TiN(111) covered by a complete O layer continuing the N sublattice, with H on one third of the O atoms, reaction O-H* + WCl5 → O-WCl4* + HCl, 0.93 nm² cell
functional: optB88-vdW//r2SCAN+rVV10
remark: not checked against measurements; other bonds change too
final-state energy with products adsorbed, relative to reactants at infinite separation: -0.66 eV
reaction energy between isolated reactants and isolated products: -0.50 eV
energy required to desorb the gaseous product: 0.16 eV

bare Cu(111) surface, reaction [C6H6N]* + Ru(EtCp)(dmpd) → dmpd* + [C6H6N]Ru(EtCp) (Ru(EtCp)(dmpd) = (2,4-dimethylpentadienyl)(ethylcyclopentadienyl)ruthenium) at a full inhibitor layer of aniline (bound by aniline → C6H6N* + ½ H2; 5.4 per nm²), less one molecule per cell,, 1.48 nm² cell
functional: r2SCAN+rVV10
remark: not checked against measurements; a surface atom is drawn up, over an unknown barrier
reaction energy between isolated reactants and isolated products: 4.57 eV